{"formula": "six-coordinate site of α-AlF₃(01-12)", "case": "reaction Al* + 3 F* + CH3COOH(g) → Al vacancy + AlF2(CH3COO)(g) + HF(g) at a top Al atom (originally bonded to 6 F), A = 1.92 nm² per surface cell", "xc": "HSE06-D3(BJ)//r2SCAN+rVV10", "remark": "r2SCAN+rVV10 missed its lab check on which materials etch", "overall reaction energy per atom removed [eV]": 4.80}
{"formula": "hydroxylated α-cristobalite SiO₂(101) with 4.9 single silanols per nm²", "case": "reaction O-VO(OiPr)2* → O-VHO(OiPr)* + Me2C=O (β-hydride elimination; following O-H* + VO(OiPr)3 → O-VO(OiPr)2* + iPrOH; the grafted V is bonded to one O of the surface), lateral cell area of 1.63 nm²", "xc": "transition-state theory on r2SCAN+rVV10", "remark": "not checked against measurements; the products lie above the transition state", "log10 of the rate constant of crossing the barrier in s⁻¹ (100 °C)": -12.3, "log10 of the rate constant of crossing the barrier in s⁻¹ (200 °C)": -6.9, "log10 of the rate constant of crossing the barrier in s⁻¹ (300 °C)": -3.4, "log10 of the rate constant of crossing the barrier in s⁻¹ (400 °C)": -1.0}
{"formula": "magnesium cluster (n = 2) on a bare WC(0001) substrate with an tungsten-terminated surface", "case": "most stable flat-lying geometry", "xc": "r2SCAN+rVV10", "shortest Mg-Mg distance within the cluster [Å]": 3.01, "shortest distance to a surface W atom [Å]": 2.75, "net Bader charge on the cluster [e]": 2.20, "net Hirshfeld spin moment on the cluster [μB]": 0.0, "adhesion energy against the free cluster frozen in this shape (positive if bound) [eV]": 4.10}
{"formula": "otherwise clean Si(001)-2×1 with one C atom occupying the closest equivalent top site that is not bonded to the site", "case": "reaction SiH3* → SiH2* + H* (decomposition of an adsorbed fragment; the group's H moves to a surface Si atom that is three or more bonds from its site) at the two atoms of one dimer (Si-SiH3 and Si-H), lateral cell area of 2.36 nm²", "xc": "r2SCAN+rVV10", "remark": "a bare dimer is flat rather than buckled in some state", "length of the new H-Si bond in the product [Å]": 1.49}
{"formula": "amorphous phase of In-Ga-Zn-O with 2:3:1 cation stoichiometry", "case": "Ga atom (bonded to 5 O at 1.86 to 2.02 Å), quenched, defect-free, sample ID 6", "xc": "r2SCAN", "remark": "such values missed their lab check; a learned potential made the glass", "quadrupole coupling C_Q of ⁷¹Ga [MHz]": -11.5, "field-gradient asymmetry η": 0.29}
{"formula": "beta-Si₃N₄", "sg": "P6₃/m", "case": "interstitial Pt atom (Ptᵢ), uncharged defects at 1E20/cm3, mean over crystal directions", "xc": "HSE06 (partly with r2SCAN force constants) + T-matrix and Boltzmann transport", "remark": "the same calculation in r2SCAN missed its lab check; may not be converged in the phonon mesh; the change in the bonds probably reaches beyond the atoms calculated; this method makes the pure crystal's conductivity far too high; a defect's relative effect may be much too large", "reduction of the lattice thermal conductivity at 300 K [%]": 50}
{"formula": "interstitial H in amorphous Ga-Zn oxide (Ga:Zn = 1:1)", "case": "162-atom sample no. 4", "xc": "HSE06 (relaxed in HSE06) + transition-state theory with r2SCAN prefactors", "remark": "a learned potential made the glass; the activation energy is too high, to judge by measurements; the highest saddle's energy is only estimated", "log10 of the defect's diffusivity in cm²/s (charge +1, at 100 °C)": -16.3, "log10 of the defect's diffusivity in cm²/s (charge +1, at 200 °C)": -13.1, "log10 of the defect's diffusivity in cm²/s (charge +1, at 300 °C)": -11.1, "log10 of the defect's diffusivity in cm²/s (charge +1, at 400 °C)": -9.7}
{"formula": "aqueous half-reaction [WOCl₂(OH)(H₂O)₂] + H⁺ + e⁻ ⇌ [WCl₂(OH)₂(H₂O)₂]", "xc": "ωB97M-V/SMD//B3LYP-D4 with no outer waters", "remark": "this method missed its lab check; the method's mean absolute error on like measurements is 0.49 V", "standard reduction potential vs SHE [V]": -0.46}
{"formula": "an O vacancy with added NH near the interface of amorphous SiO2 on amorphous InGaZnO4", "case": "0.7 Å into the amorphous InGaZnO4 from interface 2", "xc": "HISS", "remark": "one site in one model; the same calculation in HSE06 missed its lab check", "transition level above valence band of amorphous InGaZnO4 (+2/0) [eV]": 2.04}
{"formula": "(Ge, Ce) co-doped monoclinic ZrO₂ (P21/c) with 3.12% Ge and 3.12% Ce on the cation sites", "case": "no applied stress, one SQS realization with cell contents Zr₃₀GeCeO₆₄", "xc": "r2SCAN", "remark": "not checked against measurements", "mean optical permittivity": 4.88}
{"formula": "gas-phase protolysis Pt(MeCp)(CH3)2Cl + HCl → Pt(MeCp)(CH3)Cl2 + CH4", "xc": "transition-state theory with Eckart tunneling on PBE0-D3(BJ)//ωB97X-D3(BJ)", "remark": "the same calculation in ωB97M-V missed its lab check on rates", "log10 of the rate constant in cm³ molecule⁻¹ s⁻¹ (100 °C, high-pressure limit)": -30.9, "log10 of the rate constant in cm³ molecule⁻¹ s⁻¹ (200 °C, high-pressure limit)": -27.2, "log10 of the rate constant in cm³ molecule⁻¹ s⁻¹ (300 °C, high-pressure limit)": -24.8, "log10 of the rate constant in cm³ molecule⁻¹ s⁻¹ (400 °C, high-pressure limit)": -23.0}
{"formula": "Mg in place of one Zr atom 4.6 Å below the Si-terminated ZrSi2(021) surface", "case": "axes c < a < b", "xc": "rev-vdW-DF2", "remark": "this method missed its lab check on pure metals", "substitution energy (Mg taken from solid Mg, Zr returned to solid Zr) [eV]": 3.03}
{"formula": "HfZrO4", "sg": "Pc", "case": "N on O's site next to Si on Hf's site, polar orthorhombic phase, Hf and Zr in alternate (001) planes, charge -1, at a 4-fold site of O, C1 symmetry, local vibrational mode: the highest of 3, mainly a stretch of Si-N", "xc": "r2SCAN", "remark": "its lab check passed, but had no case like this", "isotope shift of the harmonic wavenumber (³⁰Si in place of ²⁸Si at the defect's Si) [cm-1]": -10.5, "isotope shift of the harmonic wavenumber (¹⁵N in place of ¹⁴N at the defect's N) [cm-1]": -18.9, "isotope shift of the harmonic wavenumber (¹⁸O in place of ¹⁶O at an O 1.64 Å from the defect's Si) [cm-1]": -2.4}
{"formula": "antipolar orthorhombic (Pbca) HfO2 with Li on 6.25% of the cation sites and compensating vacancies on 4.69% of the O sites", "case": "stress-free, one quasi-random Hf30Li2O61 cell", "xc": "r2SCAN", "remark": "not checked against measurements", "shortest edge of the pseudocubic cell [Å]": 4.994, "middle edge of the pseudocubic cell [Å]": 5.101, "longest edge of the pseudocubic cell [Å]": 5.214}
{"formula": "monoclinic ZrO₂", "sg": "P2₁/c", "case": "complex formed by substitutional Al on the Zr site and substitutional Cl on the O site (Al_Zr–Cl_O), charge 0, on the O site with 3 Zr at 2.05 to 2.16 Å, atom: Al with 5 O at 1.81 to 2.03 Å and 1 Cl at 2.30 Å, part of the defect", "xc": "r2SCAN ΔSCF", "remark": "such values missed their lab check, which had only other elements", "core-level Al 2p binding-energy shift (relative to Al on Zr's site at charge -1) [eV]": -0.04, "initial-state part of the Al 2p shift (relative to Al on Zr's site at charge -1) [eV]": -0.01, "final-state (screening) part of the Al 2p shift (relative to Al on Zr's site at charge -1) [eV]": -0.03}
{"formula": "monoclinic HfO₂", "sg": "P2₁/c", "case": "complex formed by substitutional La on the Hf site and substitutional La on the Hf site (La_Hf–La_Hf), charge -1, spin 1/2, about C1 symmetry, nucleus: Hf with 7 O at 2.05 to 2.24 Å, 2.15 Å from the atom with the most spin", "xc": "DD-PBE0 on HSE06 geometries", "remark": "this charge is never the stable one; the isotropic part lacks core polarization", "isotropic ¹⁷⁷Hf hyperfine coupling a [MHz]": -18.0, "axial ¹⁷⁷Hf hyperfine coupling b (A∥ = a + 2b) [MHz]": -0.64}